Calculated properties

Task: estimate the r2SCAN result for GaLi3Ni (R3m, rhombohedral).
Answer: magnetic moment 0.00 Bohr magnetons per atom